DFT results

We ran r2SCAN+rVV10 on Zn_2 cluster on the clean AlN(10-10) surface (unreacted adsorbed state) (remark: this method missed its lab check; the heaped form may be barely stable, or a saddle) and found that its energy of the heaped or upright form less the flat-lying form is 0.52 eV. We ran transition-state theory on HSE06-D3(BJ)//r2SCAN+rVV10 on the reaction HfCp2Cl2 → Hf(C5H5)2Cl* + Cl* (HfCp2Cl2 = dichlorobis(cyclopentadienyl)hafnium) on a-HfO2 slab with 6.7 surface OH per nm² (10 Pa gas pressure, 1.19 nm² cell) (remark: r2SCAN+rVV10 missed its lab check on sticking probabilities; a lower path may exist; one patch of a glass that a learned potential made; the product can fall back, so it assumes a further step that takes 1 s) and found that its log10(net TOF / s⁻¹) at 150 °C, without competing reactions is -1.1, its log10(net TOF / s⁻¹) at 250 °C, without competing reactions is -1.1, its log10(net TOF / s⁻¹) at 350 °C, without competing reactions is -1.9 and its log10(net TOF / s⁻¹) at 450 °C, without competing reactions is -3.7.